Calculations on ZrHf4Co (No. 123) with PBEsol yield an electronic DOS in a window of about ±0.2 eV centered on the Fermi energy of 1.052 states/eV per atom. Calculations on Cu8Ga (No. 139) with SCAN+rVV10 yield an electronic DOS in a window of about ±0.2 eV centered on the Fermi energy of 0.293 states/eV per atom. Calculations on MgCd2Hg2Te5 (No. 12) (pressurized to 4 GPa) with PBEsol yield an electronic DOS in a window of about ±0.2 eV centered on the Fermi energy of 0.408 states/eV per atom. Calculations on BaPdSn2 (No. 63) with AM05 yield an electronic DOS in a window of about ±0.2 eV centered on the Fermi energy of 0.350 states/eV per atom. Calculations on Ti3Mo4 (No. 139) (pressurized to 2.5 GPa) with optB88-vdW yield an electronic DOS in a window of about ±0.2 eV centered on the Fermi energy of 1.085 states/eV per atom. Calculations on Ba2Au2Zn (No. 12) (+0.8% (001) biaxial strain) with WC yield an electronic DOS in a window of about ±0.2 eV centered on the Fermi energy of 0.639 states/eV per atom. Calculations on InGa2BSb4 (No. 160) (pressurized to 4 GPa) with HISS yield an electronic DOS in a window of about ±0.2 eV centered on the Fermi energy of 0.026 states/eV per atom. Calculations on In2WBr6 (No. 225) with r2SCAN yield an electronic DOS in a window of about ±0.2 eV centered on the Fermi energy of 1.098 states/eV per atom.